BEEF-vdW on rescaled rev-vdW-DF2 geometries predicts that outward H diffusion at Rh(111) (the most weakly bound atom of an adsorbed layer of 14.2 H atoms/nm² (8 per cell), with the others left on the surface, from its most stable site 2.15 to 4.3 Å deep to that up to 2.15 Å deep) (remark: not checked against measurements) has an overall barrier (without zero-point energy) of 0.38 eV. RPBE//r2SCAN+rVV10 predicts that the reaction O-H* + ZrCp(NMe2)3 → O-Zr(C5H5)(NMe2)2* + HNMe2 (first ligand exchange) on hydroxylated α-Al₂O₃(0001) surface (15.3 bridging OH nm⁻²) (1.37 nm² cell) (remark: r2SCAN+rVV10 missed its lab check on barriers; includes a rearrangement after desorption) has an overall barrier (largest rise from any state to a later one, desorption included) of 2.56 eV. RPBE//r2SCAN+rVV10 predicts that the reaction SiH4(g) + Cl* → H* + SiH3Cl(g) (exchange with a surface group; the two bonds swap partners) at a surface Si atom on Cl-passivated Si₀.₇₅Ge₀.₂₅(001)-(2×1) strained to the Si lattice constant (−1.0%) (2.36 nm² cell) (remark: not checked against measurements; includes a rearrangement after desorption; one random arrangement of the alloy) has an overall barrier (largest rise from any state to a later one, desorption included) of 2.09 eV. rev-vdW-DF2//r2SCAN+rVV10 gives the reaction Mg(C5H5)2(g) + H* → MgC5H5* + C5H6(g) (exchange with a surface group; the molecule's C atom bonds to the surface group's H atom, and the rest of the molecule stays on the surface) at a surface Ga atom on H-covered GaN(0001) surface (H on three top atoms in four, 1.05 nm² cell) (remark: not checked against measurements; other bonds change too) an overall barrier (largest rise from any state to a later one, desorption included) of 1.74 eV. rev-vdW-DF2//r2SCAN+rVV10 gives the reaction PH3(g) + Cl* → PH2* + HCl(g) (exchange with a surface group; the two bonds swap partners) at a surface Si atom that is rebonded to a step on Cl-covered Si(001)-2×1 with rebonded SB steps (4.73 nm² cell) (remark: not checked against measurements; a higher saddle may lie on the way; includes a rearrangement after desorption; the saddle covers only a later part of the step) an overall barrier (largest rise from any state to a later one, desorption included) of 0.94 eV. rev-vdW-DF2//r2SCAN+rVV10 gives the etch step *HfCl2 + *O + HF(g) + H2O(g) → *HfCl2-F + *O-H + H2O(g) (HF splitting its H-F bond over HfCl2 and O, with H2O as the proton's relay) on chlorinated monoclinic HfO2(-111), with 2.3 terminal Cl and 6.9 bridging Cl per nm² (at a site where one Hf atom starts bonded to O at 1.98, O at 2.03, O at 2.06, O at 2.17, O at 2.31, Cl at 2.42, Cl at 2.73 Å, 1.31 nm² cell) (remark: not checked against measurements; a barrierless path may exist; a better way to the gas may need less; a higher saddle may lie on the way; includes the strain of a crowded layer) an overall barrier (largest rise from any state to a later one, desorption included) of 1.81 eV. r2SCAN+rVV10 on rescaled rev-vdW-DF2 geometries gives the outward H diffusion step at the NiSi(010) surface terminated by Ni and Si (axes b < a < c, 1.7 H atoms/nm², from its most stable site 2.15 to 4.3 Å deep to that up to 2.15 Å deep) (remark: not checked against measurements) an overall barrier (without zero-point energy) of 0.18 eV. ωB97M-V//r2SCAN+rVV10 gives the reaction OH* + CF3COOH → O2CCF3* + H2O (surface group's replacement) on hydroxylated bixbyite In₂O₃(111), OH_br density = 3.4 nm⁻² (br = bridging) (1.78 nm² cell) (remark: not checked against measurements; no saddle was found; the product isn't quite the equation's) an overall barrier (largest rise from any state to a later one, desorption included) of 0.94 eV. r2SCAN+rVV10 on rescaled rev-vdW-DF2 geometries gives N diffusion toward the bulk at the Mo(110) surface (the most weakly bound atom of an adsorbed layer of 5.3 N atoms/nm² (3 per cell), with the others left on the surface, from its most stable site up to 2.15 Å deep to that 2.15 to 4.3 Å deep) (remark: not checked against measurements) an overall barrier (without zero-point energy) of 1.66 eV. rev-vdW-DF2//r2SCAN+rVV10 gives the reaction N-H* + Hf(NEtMe)4 → N-Hf(NEtMe)3* + HNEtMe (first ligand exchange) on β-Si₃N₄(0001) bearing 6.0 NH₂ groups and 6.0 NH groups per nm² (1.50 nm² cell) (remark: r2SCAN+rVV10 missed its lab check on barriers; includes a rearrangement after desorption) an overall barrier (largest rise from any state to a later one, desorption included) of 0.97 eV. RPBE on rescaled rev-vdW-DF2 geometries predicts that the outward O diffusion step at the Al₃Sc(111) surface terminated by Al and Sc (the most weakly bound atom of an adsorbed layer of 10.3 O atoms/nm² (9 per cell), with the others left on the surface, from its most stable site 2.15 to 4.3 Å deep to that up to 2.15 Å deep) (remark: not checked against measurements; the layer reconstructs the surface, and other reconstructions may be lower; a lower minimum on the inner side makes the barrier from there higher) has an overall barrier (without zero-point energy) of 0.39 eV. ωB97M-V//r2SCAN+rVV10 gives the reaction O-H* + (O)2Zr(NMe2)2* → (O)3Zr(NMe2)* + HNMe2 (later ligand exchange; following O-H* + Zr(NMe2)4 → O-Zr(NMe2)3* + HNMe2 and then O-H* + O-Zr(NMe2)3* → (O)2Zr(NMe2)2* + HNMe2; the grafted Zr is bonded to two O of the surface) on non-crystalline SiO₂ with 4.1 surface OH per nm² (1.45 nm² cell) (remark: r2SCAN+rVV10 missed its lab check on barriers; may be largely strain; no saddle was found; one patch of a glass that a learned potential made) an overall barrier (largest rise from any state to a later one, desorption included) of 1.06 eV. RPBE//r2SCAN+rVV10 gives the reaction NH2(g) + H* → NH3(g) (abstraction by a radical) at a surface Si atom at a step's edge on H-terminated 4H-SiC(0001̄) with bilayer steps (2.62 nm² cell) (remark: r2SCAN+rVV10 missed its lab check on barriers; no saddle was found) an overall barrier (largest rise from any state to a later one, desorption included) of 0.00 eV. rev-vdW-DF2//r2SCAN+rVV10 predicts that the etch step *IrF2 + *F → IrF3(g) (the Ir is an adatom, and takes F from the terrace) on Ir(111) bearing 1.0 terrace F per nm² (1.02 nm² cell) (remark: not checked against measurements; a higher saddle may lie on the way; a structure isn't fully relaxed; the open-shell product is less sure; the saddle may be that of another motion) has an overall barrier (largest rise from any state to a later one, desorption included) of 4.01 eV. BEEF-vdW on rescaled rev-vdW-DF2 geometries predicts that outward N diffusion at Ru(101̄0) (1.4 N atoms/nm², from its most stable site 2.15 to 4.3 Å deep to that up to 2.15 Å deep) has an overall barrier (without zero-point energy) of 1.17 eV. r2SCAN+rVV10 on rescaled rev-vdW-DF2 geometries predicts that outward diffusion of O at the Pd(111) surface (1.7 O atoms/nm², from its most stable site up to 2.15 Å deep to that on the surface) has an overall barrier (without zero-point energy) of 0.33 eV.